Simulation summary

At the DFT-PBEsol level, CaMnAsBi (space group I4/mmm) shows a total magnetic moment per atom of 0.00 μ_B/atom.

According to DFT-PBEsol, HfSi5N8 (space group I-4) has a unit-cell edge length a of 6.673 Å, a lattice parameter c of 6.584 Å, a ρ of 4.882 g/cm3, a mean NN distance of 1.758 Å, a min. N–1NN distance of 1.710 Å and a maximum first-shell N–neighbour separation r_max of 1.810 Å.

At the PET-OMAD-S (machine-learned potential) level, SiTi (space group I-4m2) shows an average volume per atom of 15.5 A^3/atom.

According to PET-OMat-S (machine-learned potential), YScInN3 (space group P3m1) (+1.2% shear strain between [11-20] and [0001]) has a min. optical phonon freq. at Γ (imag. as negative) of 96.08 cm-1.